Calculated properties

When orthorhombic TiHfGe4 in #38 is calculated with hybrid DFT (HSE06), the V/N is 17 Å³ per atom.
When Ga2C in P-3m1 is calculated with DFT (LDA), the mean density of states in a window of roughly ±0.2 eV centred on E_F is 0.189 states/eV per atom and the average Fermi velocity is 9.016 10⁵ m/s.
When Cd2ZnSe2Te in Imm2 is calculated with Stillinger-Weber (force field), the frequency of the highest optical mode at Γ in the computed cell is 301.5 1/cm.
We ran hybrid DFT (HSE06) on tetragonal Zn3Mg3S4Se2 in #99 (at the lattice parameters of Mg3Cd3S4Se2) and found that its calculated band gap E_g is 1.2 eV.
When rhombohedral ZrSe2 in #166 is calculated with rVV10, the frequency of the lowest Γ-point optical mode (negative values denote imaginary frequencies) is 90.62 1/cm.
We ran PET-OMAD-S (machine-learned potential) on rhombohedral ZnCdMg2Te4 in #160 and found that its V/N is 25 Å³ per atom.
When tetragonal InZn2Nb3 in #123 is calculated with hybrid DFT (HSE06), the heat of formation is -0.1 eV/atom.
When rhombohedral Ge3Si2 in #166 (ε_biax = +3% in the (0001) plane) is calculated with DFT (r2SCAN), the lattice parameter along the a axis is 4.059 Å, the unit-cell edge length c is 47.78 Å, the calculated density is 4.005 g/cm^3, the avg. NN distance r_NN is 2.418 Å, the minimum first-shell distance around Ge is 2.401 Å and the d_max from Ge to its first coordination shell is 2.478 Å.
We ran optB88-vdW on orthorhombic Ga3La2C in #44 (remark: doubtful: it includes the strain energy of another functional's geometry) and found that its heat of formation is -0.3 eV/atom.
We ran r2SCAN+D3(BJ) on monoclinic Ga2Sb2Te5Se in #8 (at the lattice parameters of Ga2Al2Te5Se) and found that its avg. NN distance r_NN is 2.593 Å and its mean bond length between the Sb site and its 6 nearest neighbours is 2.938 Å.
We ran DFT (LDA) on trigonal Mn2CaAs2 in #164 (ε_biax = +3% in the (0001) plane) (remark: not the ground state) and found that its mean density of states in a window of roughly ±0.2 eV centred on E_F is 1.293 states/eV per atom, its spin polarization around the Fermi energy is -42.22 % and its maximum local spin moment is 3.828 Bohr magnetons.
We ran DFT (r2SCAN) on hexagonal SnPtLa in #187 (ε_biax = -2.4% in the (11-20) plane) and found that its out-of-plane strain normal to (11-20) is 2.788 %.